Formula & Space group & Case & Theory & Remark & Result \\
\hline
Mo$_2$N & I4$_1$/amd & Au dopant on a N site, chemical potentials bounded by the elemental phases or spontaneous vacancy formation, competing compounds not considered & optB86b-vdW on r²SCAN geometries & not checked against measurements; the host's order may not be its lowest; the perfect host can distort, which makes this less sure & solution energy (Mo-rich, Au from bulk Au) 6.79 eV; solution energy (N-rich, Au from bulk Au) 7.29 eV \\
interstitial Mo in amorphous Zn2SiO4 & - & q = +4, midgap Fermi level, mean over the most stable site in each supercell & HSE06 on r²SCAN geometries & not checked against measurements; a learned potential made the glass & solution energy (against a free Mo atom) -5.64 eV \\
Mo2C (molybdenum hemicarbide) & No. 60 & H trapped at a vacancy of Mo, H with 3 Mo and 1 C neighbors, including Mo vacancy formation, chemical potentials from gaseous H2 for H and the pure element for Mo & r²SCAN+rVV10 on rescaled r²SCAN geometries & not checked against measurements & solution energy (without zero-point energy) 2.45 eV; solution energy (with zero-point energy from r2SCAN) 2.50 eV \\
organosilicate glass (SiCOH) in porous form (methyl:Si = 2:3, cell formula Si27C18O45H54) & - & one Cl2 molecule, guest in the most stable position of one cell, its centre 3.02 Å from the nearest atom of the empty glass, nearest guest–host pair Cl–O at 2.69 Å & PBE0-D3(BJ) on r²SCAN+rVV10 geometries & not checked against measurements; the glass is a bond-switching model; for the intact gas, which may also react with the glass & solution energy (from the free gas, negative if bound) -0.42 eV \\
Ta (elemental tantalum) & No. 229 & F_{i} center, energetically favored site, fluorine surrounded by 6 Ta, supplied by HF decomposition giving off H2 & PBEsol on rescaled r²SCAN geometries & not checked against measurements & solution energy (without zero-point energy) 1.53 eV; solution energy (with zero-point energy from r2SCAN) 1.48 eV \\
amorphous Si3N4 & - & one He atom, at one cell's lowest site, centred 2.7 Å from the nearest atom of the undisturbed glass, closest contact He to N 2.72 Å & PBE0-D3(BJ) on r²SCAN+rVV10 geometries & not checked against measurements; a learned potential made the glass & solution energy (from the free gas, negative if bound) 0.07 eV \\
TiAl & P4/mmm & N trapped at a vacancy of Ti, N next to 2 Al and 3 Ti, including the vacancy's formation, N taken from NH3 with release of H2, removed Ti referred to the pure element & PBEsol on rescaled r²SCAN geometries & not checked against measurements; run without spin, though r2SCAN would give the crystal moments; a site further from the vacancy may bind it more & solution energy (without zero-point energy) 0.77 eV; solution energy (with zero-point energy from r2SCAN) 0.35 eV \\
Mo3Si & Pm-3n & H trapped at a vacancy of Mo, H next to 3 Mo and 1 Si, including the vacancy's formation, H taken from H2 gas, removed Mo referred to the pure element & RPBE on rescaled r²SCAN geometries & not checked against measurements & solution energy (without zero-point energy) 2.19 eV; solution energy (with zero-point energy from r2SCAN) 2.27 eV \\
NiAl (nickel monoaluminide) & No. 221 & Mo_{Al} center & PBEsol on r²SCAN geometries & not checked against measurements & solution energy (against bulk Mo and bulk Al) 2.31 eV \\
W & Im-3m & O trapped at a vacancy, O next to 5 W, including the vacancy's formation, O taken from H2O with release of H2 & r2SCAN meta-GGA & not checked against measurements & solution energy (without zero-point energy) 3.61 eV; solution energy (with zero-point energy) 3.38 eV \\
CuAl2 (copper dialuminide) & No. 140 & Li_{Al} center & optB86b-vdW on r²SCAN geometries & not checked against measurements & solution energy (against bulk Li and bulk Al) 0.09 eV \\
interstitial Zn in amorphous Al2O3 & - & charge state q = 0, lowest-energy site per supercell, averaged over supercells & DD-PBE0 on r²SCAN geometries & not checked against measurements; a learned potential made the glass & solution energy (against a free Zn atom) 0.76 eV \\